formula; system; functional; remark; activation energy Ea referenced to the adsorbed state [eV]
amorphous Al₂O₃ surface with an OH density of 7.2 nm⁻²; reaction O-H* + SiHCl3 → O-SiCl3* + H2, 1.11 nm² cell; rev-vdW-DF2//r2SCAN+rVV10; "r2SCAN+rVV10 missed its lab check on barriers; a higher saddle may lie on the way; includes a surface proton's move; one patch of a glass that a learned potential made; other bonds change too; the slab has a lower form"; 0.65